First-principles data

r2SCAN meta-GGA run on gallium arsenide in F-43m, Cu_i at the 90° As-core Shockley partial, Burgers vector 1/6⟨112⟩, line along ⟨110⟩, glide plane (111), core structure: glide set, with the double-period reconstruction, one defect per 16.0 Å of line finished: nearest-neighbor distance of Cu in bulk, q = +1 = 2.49 angstrom, net charge on the copper atom from Löwdin population analysis, for the bulk defect with total charge +1 = 0.84 e
r2SCAN meta-GGA run on single Cu interstitial in amorphous SiO2 containing one OH group for every six Si atoms, net charge +2, mean of per-cell minimum-energy sites (remark: this method missed its lab check; the glass is a bond-switching model) finished: distance from Cu to its nearest neighbor = 1.92 angstrom